Computed values

Q: What does r2SCAN+rVV10//rev-vdW-DF2 give for Al(CH3)2 on Al/Co-terminated CoAl(110) in the presence of preadsorbed chlorine (6.6 × 10¹⁴ atoms/cm²) (lateral cell area: 0.91 nm²) (remark: the same calculation in rev-vdW-DF2 missed its lab check on clean surfaces; an adsorbed state may be short-lived; the slab's lower magnetic state isn't used; it binds differently on the clean surface)?
A: The change in adsorbate binding energy from the clean surface (positive = weakened, negative = strengthened) is 0.04 eV.

Task: estimate the r2SCAN meta-GGA result for a regular Hf-O bond near the interface of HfO2/nitrided SiO2 on Si(001) (1.1 Å into the amorphous SiO2 from interface 2, the first interface of SiO2 with HfO2, total charge 0, reaction: Hf-O + HF → Hf-F + H-O) (remark: one path at one site in one model; may include a change elsewhere in the stack; the end is hardly a minimum; no saddle lies above both ends; not checked against measurements).
Answer: activation energy for the reverse reaction, Ea,r 0.00 eV

Task: estimate the PBEsol + harmonic transition-state theory on rescaled r2SCAN geometries and vibrations result for O interstitial migration in VSi2 in P6222, no. 180 (along [001], the slowest diffusion direction) (remark: not checked against measurements; a lower path may have been missed).
Answer: log₁₀ D (D in m²/s) at 100 °C -15.9, log₁₀ D (D in m²/s) at 400 °C -11.7, log₁₀ D (D in m²/s) at 800 °C -9.8, Arrhenius activation energy Ea of diffusion at 400 °C 0.70 eV and base-10 logarithm of the Arrhenius prefactor for diffusion in m²/s at 400 °C -6.5

Task: estimate the DFT (PBEsol) result for interstitial Ta in wurtzite GaN in P63mc (charge +3) (remark: rough, as a distortion around the defect is nearly unstable).
Answer: radial force constant kr between Ta and each of its 2 nearest N neighbours 15.5 eV/Å², k_stretch(Ta–N) for the 3rd nearest N 14.8 eV/Å², bond-stretching force constant k between Ta and its 4th closest N atom 1.5 eV/Å² and k_stretch(Ta–Ga) for the nearest Ga 15.3 eV/Å²